Ir(001) on Ta2B(101) (CuAl2 structure) by r2SCAN+rVV10 (remark: this method failed its lab check) => interfacial work of separation 6.12 J m⁻², Wad (capped at 2γ_metal) 6.12 J m⁻², θc 44 °
titanium containing dissolved calcium at 500 kelvin by r²SCAN => free energy of grain boundary segregation -0.333 eV, ΔE_seg (deepest site) -0.435 eV, volume change per dissolved impurity atom 11.233 Å^3
Si(111)/MoSi2 interface, with Ti segregation by r²SCAN => interface energy 1.28 J m⁻²
Al0.125Ga0.875P0.625Sb0.375/GaAs interface, strained to GaAs (001) by HSE06 with spin–orbit coupling => conduction band offset of GaAs with respect to Al0.125Ga0.875P0.625Sb0.375 -0.329 eV, valence band offset of Al0.125Ga0.875P0.625Sb0.375 with respect to GaAs 0.222 eV, calculated Eg(Al0.125Ga0.875P0.625Sb0.375) 1.411 eV, calculated Eg(GaAs) 1.304 eV
P63/mmc Ti(10-10) on P3121 Te(10-10) by r2SCAN+rVV10 with HSE06 band edges (remark: this method failed a lab check: a barrier's change between two metals on one substrate) => φBn 0.32 eV, φBp 0.09 eV
TiW(100) [bcc (100)]/GeAsSe(001) by r2SCAN+rVV10 (remark: this method failed a lab check: work of separation) => interfacial work of separation 3.02 J m⁻²
SrSn(010)/InSb(110) by r2SCAN+rVV10 (remark: this method failed a lab check: work of separation) => interfacial work of separation 0.70 J m⁻²
LaCuO2(01-12)/BiOBr(001) by r2SCAN+rVV10 => interfacial work of separation 0.37 J m⁻², shortest interatomic distance across the interface 3.31 Å, dipole-induced potential shift at the interface -0.31 eV
P6/mmm MgB2(10-10) on F-43m BAs(110) by r2SCAN+rVV10 (remark: this method failed a lab check: work of separation) => interfacial work of separation 2.10 J m⁻²
Si(111)/Ta2AlC interface by r2SCAN with HSE06 band edges (remark: this method failed its lab check) => φBn 0.22 eV, φBp 0.90 eV
GaN(000-1)/HfGe2 interface by r²SCAN => interface energy 0.66 J m⁻²
Au(111)/SrHfO3(001) stack by r2SCAN+rVV10 => interface distance d_int 2.22 Å
LaOF(001)/SrSnO3(010) by r2SCAN+rVV10 => interfacial work of separation 2.10 J m⁻², shortest interatomic distance across the interface 2.02 Å, dipole-induced potential shift at the interface 1.47 eV
Si(001)/WSi2 interface, with Ti segregation by r2SCAN with HSE06 band edges (remark: this method failed its lab check) => φBn 0.44 eV, φBp 0.68 eV
I41/a SrMoO4(001) on I-42m Cu2ZnGeSe4(001) by r2SCAN+rVV10 with HSE06 band edges => valence band offset of SrMoO4 with respect to Cu2ZnGeSe4 -3.62 eV, conduction band offset of SrMoO4 with respect to Cu2ZnGeSe4 0.77 eV
AlGaN2(010) [wurtzite (10-10)]/ZnO2H2(001) interface by r2SCAN+rVV10 with HSE06 band edges => valence band offset of AlGaN2 with respect to ZnO2H2 0.47 eV, conduction band offset of AlGaN2 with respect to ZnO2H2 -0.06 eV
crystalline Hf3Al on amorphous ZrO2 with 4.5 O/nm² between them by r2SCAN with HSE06 band edges (remark: a learned potential made the glass; doubtful) => φBp 4.339 eV
Pt(001)/B2O3(01−11) stack by r2SCAN+rVV10 => interface distance d_int 2.56 Å
RaF2(110)/BeSe(110) by r2SCAN+rVV10 => interfacial work of separation 0.18 J m⁻², shortest interatomic distance across the interface 3.31 Å, dipole-induced potential shift at the interface -0.19 eV
PaAs2(101)/La2GeI2(0001) interface by r2SCAN+rVV10 with HSE06 band edges (remark: this method failed a lab check: a barrier's change between two metals on one substrate) => φBn 0.07 eV, φBp 0.57 eV
TiN(100)/NdSb(100) by r2SCAN+rVV10 => interfacial work of separation 0.92 J m⁻², shortest interatomic distance across the interface 2.93 Å, work function difference (TiN minus NdSb) -1.12 eV
Pd(100)/orthorhombic SrZrO3(101) by r2SCAN+rVV10 (remark: this method failed a lab check: work of separation) => interfacial work of separation 1.55 J m⁻²
amorphous Tb1O1.29N0.14 on Si3Ge by r2SCAN with hybrid band edges (remark: a learned potential made the glass; this method failed its lab check; 4f levels left out) => conduction band offset of Tb1O1.29N0.14 with respect to Si3Ge 1.836 eV, valence band offset of Si3Ge with respect to Tb1O1.29N0.14 1.381 eV
TiO2(110) [P4_2/mnm]/AgI(110) interface by r2SCAN+rVV10 with HSE06 band edges => valence band offset of TiO2 with respect to AgI -2.17 eV, conduction band offset of TiO2 with respect to AgI -1.07 eV
rhombohedral GeTe(11-20)/BaBr2(100) by r2SCAN+rVV10 => interfacial work of separation 0.26 J m⁻², shortest interatomic distance across the interface 2.87 Å, dipole-induced potential shift at the interface -0.04 eV
Zn3P2(100)/CuGaSe2(110) interface by r2SCAN+rVV10 with HSE06 band edges => valence band offset of Zn3P2 with respect to CuGaSe2 0.33 eV, conduction band offset of Zn3P2 with respect to CuGaSe2 0.14 eV
cubic HfO2(111)/Zn2SnO4(101) [spinel (111)] interface by r2SCAN+rVV10 with HSE06 band edges => valence band offset of HfO2 with respect to Zn2SnO4 -2.44 eV, conduction band offset of HfO2 with respect to Zn2SnO4 0.17 eV
GaW on amorphous SiO2 by r²SCAN (remark: a learned potential made the glass) => effective metal work function 4.365 eV, separated-electrode WF 4.435 eV, work per unit area to separate the interface without relaxation 0.203 J m⁻²
cubic CdSe(110)/cubic CdS(110) interface by HSE06 (remark: this method missed its lab check) => conduction band offset of CdSe with respect to CdS -0.10 eV
ZrMo2 on SiGe(001) by r2SCAN with HSE06 band edges (remark: this method failed its lab check) => φBn 0.51 eV, φBp 0.52 eV
amorphous Zn0.6Hf0.4O1.4 on GaN by r²SCAN (remark: a learned potential made the glass) => insulator mass density ρ 7.384 g/cm^3, high-frequency dielectric constant of the insulator 4.039
Pt2Si on Si(111), with segregated In by r2SCAN with HSE06 band edges (remark: this method failed its lab check) => φBn 0.66 eV, φBp 0.46 eV